{"compound": "tetragonal GeSi3", "space_group": "P-4m2", "system": "substitutional zirconium impurity at the germanium site, atomically ordered alloy", "method": "r2SCAN with HSE06 band edges", "remark": "this method missed its lab check", "sole stable charge state [e]": 0.00}